DFT results

We ran DFT (PBEsol) on tetragonal ZnGa2SnN4 (space group I-42m) (remark: doubtful) and found that its direction-averaged optical dielectric constant is 7.379 and its polarization-averaged long-wavelength refractive index is 2.716. When hexagonal SrPtO3 (space group P6_322) is calculated with DFT (PBEsol), the direction-averaged optical dielectric constant is 4.619, the polarization-averaged long-wavelength refractive index is 2.149 and the birefringence (n_e − n_o) is 0.593. We ran DFT (PBEsol) on monoclinic tricalcium tungstate (Ca3WO6) (space group C2/m) and found that its direction-averaged optical dielectric constant is 4.419 and its polarization-averaged long-wavelength refractive index is 2.102. We ran r²SCAN+D3(BJ) on wolframite-type gallium tantalate (space group P2/c) and found that its direction-averaged optical dielectric constant is 4.635 and its polarization-averaged long-wavelength refractive index is 2.153. We ran DFT (PBEsol) on monoclinic Cd2Zn2S3Se (space group Pm) (remark: doubtful) and found that its direction-averaged optical dielectric constant is 6.481 and its polarization-averaged long-wavelength refractive index is 2.546. When elpasolite-type NaK2GaF6 (space group Fm-3m) is calculated with DFT (PBEsol), the direction-averaged optical dielectric constant is 2.080, the polarization-averaged long-wavelength refractive index is 1.442 and the birefringence (n_e − n_o) is 0.000. When Zn2GeSe4 (space group I-42m) is calculated with r²SCAN+D3(BJ)-ATM, the direction-averaged optical dielectric constant is 6.699 and the polarization-averaged long-wavelength refractive index is 2.588. We ran DFT (PBEsol) on monoclinic K3Sc3Se2STe3 (space group Cm) (uniaxial strain ε = +0.8% along [100]) (remark: doubtful) and found that its direction-averaged optical dielectric constant is 7.951 and its polarization-averaged long-wavelength refractive index is 2.820. We ran DFT (PBEsol) on monoclinic HgZn2Te3 (space group C2) (remark: doubtful) and found that its direction-averaged optical dielectric constant is 15.53, its directionally averaged lattice thermal conductivity κ_L at 300 K is 0.878 W m⁻¹ K⁻¹, its average lattice thermal conductivity of the isotopically pure crystal at 300 K is 0.881 W m⁻¹ K⁻¹ and its polarization-averaged long-wavelength refractive index is 3.940. When K6Au4BrCl (space group I4/mmm) is calculated with DFT (r2SCAN) (remark: doubtful), the direction-averaged optical dielectric constant is 4.812 and the polarization-averaged long-wavelength refractive index is 2.194. When trigonal InAl2N3 (space group P3m1) ((10-10) in-plane biaxial strain of +0.75%) is calculated with DFT (PBEsol) (remark: doubtful), the direction-averaged optical dielectric constant is 5.744 and the polarization-averaged long-wavelength refractive index is 2.397. When cubic ordered NaCl0.75Br0.25 (space group Pm-3m) is calculated with AM05, the direction-averaged optical dielectric constant is 2.572, the polarization-averaged long-wavelength refractive index is 1.604 and the birefringence (n_e − n_o) is 0.000. We ran DFT (r2SCAN) on monoclinic Sr3CaMg2Se6 (space group C2) and found that its direction-averaged optical dielectric constant is 5.189 and its polarization-averaged long-wavelength refractive index is 2.278. We ran DFT (PBEsol) on Ba2Ag5BiSe2S4 (space group C2/m) (remark: doubtful) and found that its direction-averaged optical dielectric constant is 9.885 and its polarization-averaged long-wavelength refractive index is 3.144. We ran AM05 on Ag2SnF6 (space group P-31m) and found that its direction-averaged optical dielectric constant is 2.892 and its polarization-averaged long-wavelength refractive index is 1.701. When tetragonal LiNaAg2I4 (space group I-42m) is calculated with DFT (r2SCAN), the direction-averaged optical dielectric constant is 3.562, the polarization-averaged long-wavelength refractive index is 1.887 and the birefringence (n_e − n_o) is -0.058. When monoclinic Ga2TaNbO8 (space group P2) is calculated with AM05, the direction-averaged optical dielectric constant is 5.289 and the polarization-averaged long-wavelength refractive index is 2.300. When trigonal MgCd2S3 (space group P3m1) is calculated with r²SCAN+D3(BJ)-ATM, the direction-averaged optical dielectric constant is 4.799 and the polarization-averaged long-wavelength refractive index is 2.191. When BaO3 (space group Aea2) (at 2.5 GPa) is calculated with r²SCAN+D3(BJ), the direction-averaged optical dielectric constant is 3.072 and the polarization-averaged long-wavelength refractive index is 1.753. Experimentally, BaO (Fm-3m) at ambient pressure has an electronic permittivity of 3.9 (from n squared). Experimentally, BaO (rock-salt, Fm-3m) at ambient pressure has a refractive index of 1.98 (at 589 nm). When B1 barium oxide (P = 8 GPa) is calculated with DFT (LDA), the direction-averaged optical dielectric constant is 4.370, the polarization-averaged long-wavelength refractive index is 2.090 and the birefringence (n_e − n_o) is 0.000. When trigonal Ba2SrAs2 (space group P-3m1) is calculated with DFT (r2SCAN) (remark: doubtful), the direction-averaged optical dielectric constant is 7.929 and the polarization-averaged long-wavelength refractive index is 2.816. We ran DFT (PBEsol) on tetragonal BaCa3H4N4 (space group I4mm) and found that its direction-averaged optical dielectric constant is 4.957, its polarization-averaged long-wavelength refractive index is 2.227 and its birefringence (n_e − n_o) is -0.106. We ran r²SCAN+D3(BJ)-ATM on tetragonal ordered BeSe0.5Te0.5 (space group P-4m2) and found that its direction-averaged optical dielectric constant is 6.309, its polarization-averaged long-wavelength refractive index is 2.512 and its birefringence (n_e − n_o) is -0.002. We ran DFT (PBEsol) on orthorhombic MgPb4S5 (space group Immm) (remark: doubtful) and found that its direction-averaged optical dielectric constant is 14.27 and its polarization-averaged long-wavelength refractive index is 3.778.